Simulation summary

SrIn₂As₂ (space group P6₃/mmc) by SCAN → formation energy -0.75 eV/atom